Simulation summary

[HSE06] trigonal ZrTi4NbN6 (space group P3m1), V_Ti[0] center (site 3 of 4), 48 atoms/cell (remark: doubtful: the cells may differ in a second way, such as a distortion that only some of them made, so their differences needn't come from the stated change): DOS within ~0.4 eV of E_F = 0.290 states/eV per atom
[HSE06] Fe2PtPdSi2 (space group P4mm), Cr substituting for Fe, 1 in 8 (remark: doubtful: the cell isn't fully relaxed): DOS within ~0.4 eV of E_F = 0.321 states/eV per atom, DOS spin polarization near E_F = -17.62 %, total magnetic moment per cell = 21.34 Bohr magnetons, largest single-site spin moment (m_max) = 3.181 Bohr magnetons
[PBEsol] tetragonal VSi2 (space group I4/mmm), Vac_Si[0] center, 27 atoms/cell: DOS within ~0.4 eV of E_F = 0.572 states/eV per atom
[rev-vdW-DF2] tetragonal BaIn6Al2 (space group P4/mmm): DOS within ~0.4 eV of E_F = 0.520 states/eV per atom
[HSE06] monoclinic La3Pt2Zn4 (space group C2/m), La_i[0] center, 27 atoms/cell: DOS within ~0.4 eV of E_F = 0.596 states/eV per atom
[PBEsol] tetragonal Ca3HfPd4 (space group P4/mmm) (remark: doubtful): DOS within ~0.4 eV of E_F = 0.508 states/eV per atom
[MS-B86bl] MgScCo4B4 (space group P4/mmm), Ag substituting for Mg, 1 in 4: DOS within ~0.4 eV of E_F = 0.349 states/eV per atom
[MN12-SX] rhombohedral GeSi7 (space group R-3m), As_Si center (next to 6 Si), on 1 of 28 sublattice sites: DOS within ~0.4 eV of E_F = 0.378 states/eV per atom
[r2SCAN-L] B2 IrAl (space group Pm-3m), Au_Ir center, on 1 of 16 sublattice sites: DOS within ~0.4 eV of E_F = 0.374 states/eV per atom
[HSE06] monoclinic Sc2Hf3NbN6 (space group C2/m), Sc_Hf[0] center (site 2 of 2), 36 atoms/cell: DOS within ~0.4 eV of E_F = 0.214 states/eV per atom
[LDA] Ti2VMo5 (space group I4/mmm): DOS within ~0.4 eV of E_F = 1.037 states/eV per atom
[optB88-vdW] Sr3In7Ga4 (space group P-1): DOS within ~0.4 eV of E_F = 0.365 states/eV per atom
[r2SCAN] CaIrFeGe2 (space group I-4m2): DOS within ~0.4 eV of E_F = 0.549 states/eV per atom, DOS spin polarization near E_F = -12.90 %, largest single-site spin moment (m_max) = 2.803 Bohr magnetons
[WC] luzonite Cu3AsS4, Al_Cu center (site 1 of 2), on 1 of 12 sublattice sites: DOS within ~0.4 eV of E_F = 0.302 states/eV per atom
[r2SCAN] Y3AgGa12 (space group P4/mmm), neutral Ag-on-Y antisite (site 1 of 2), 32-atom cell: DOS within ~0.4 eV of E_F = 0.345 states/eV per atom
[r2SCAN+SOC] orthorhombic In3GaN2As2 (space group Cmm2), V_N[0] center, 32 atoms/cell: DOS within ~0.4 eV of E_F = 0.139 states/eV per atom
[BEEF-vdW] 4Hb-TaSe2, Sc_Ta center (site 1 of 2), on 1 of 16 sublattice sites (remark: doubtful: the cells may differ in a second way, such as a distortion that only some of them made, so their differences needn't come from the stated change): DOS within ~0.4 eV of E_F = 0.534 states/eV per atom
[PBEsol] tetragonal TaZn2Ga4 (space group I4/mmm), Tl_Ga center, on 1 of 16 sublattice sites: DOS within ~0.4 eV of E_F = 0.367 states/eV per atom
[LDA] Zr3SnTe8 (space group P63mc), neutral Zr vacancy, 24-atom cell: DOS within ~0.4 eV of E_F = 0.396 states/eV per atom
[r2SCAN+D3(BJ)-ATM] A15 Mo3Si (space group Pm-3n): DOS within ~0.4 eV of E_F = 0.458 states/eV per atom
[HSE06] Nb2Mo3N5 (space group P-6m2), S substituting for N (site 3 of 3), 1 in 20: DOS within ~0.4 eV of E_F = 0.318 states/eV per atom
[TM] rhombohedral La2PtAl3 (space group R-3m), Pb_Al center, on 1 of 12 sublattice sites: DOS within ~0.4 eV of E_F = 0.604 states/eV per atom
[r2SCAN] trigonal ZrNb2MoN4 (space group P3m1), N_i[0] center, 32 atoms/cell: DOS within ~0.4 eV of E_F = 0.307 states/eV per atom
[PBEsol] tetragonal TiCuSn4 (space group P4/mcc), Zr_Ti center, on 1 of 4 sublattice sites: DOS within ~0.4 eV of E_F = 0.607 states/eV per atom